Computed values

compound; system; method; remark; hafnium 4f7/2 core-electron binding energy shift (ΔCEBE) from the same level in the substrate [eV]
amino-functionalized (001) facet of monoclinic-phase HfO₂, carrying 3.8 NH₂ bridges and 3.8 OH bridges per nm²; "surface Hf atom (bonded to 5 O, and to O of the adsorbate; 1.4 Å below the adsorbate-free surface's top heavy atom) beside reacted atomic O (turned into H2NO (with NH2 from the slab, on Hf)), adsorbed at an areal density of 0.95/nm²"; HSE06 ΔSCF on r2SCAN+rVV10 geometries; "its lab check passed, but had no case like this; the surface is metastable, as it has a lower form; other products may be lower; less sure for a transition metal in a compound"; -0.12